{"formula": "Ba5AuAg4", "sg": "P4/mmm", "xc": "r2SCAN+SOC", "density of states N(E) averaged over approximately EF ± 0.4 eV [states/eV per atom]": 0.789}
{"formula": "Cu₄Sc₃Y", "sg": "P4/mmm, #123", "case": "Hf_Sc (site 1 of 3), 1 out of 12", "xc": "PBEsol", "density of states N(E) averaged over approximately EF ± 0.4 eV [states/eV per atom]": 0.842}
{"formula": "Fe₂SiGe", "sg": "P4/mmm, #123", "xc": "r2SCAN", "remark": "doubtful", "density of states N(E) averaged over approximately EF ± 0.4 eV [states/eV per atom]": 0.368}
{"formula": "Al₃GaPSb₃", "sg": "R3m, #160", "xc": "optB88-vdW", "density of states N(E) averaged over approximately EF ± 0.4 eV [states/eV per atom]": 0.064}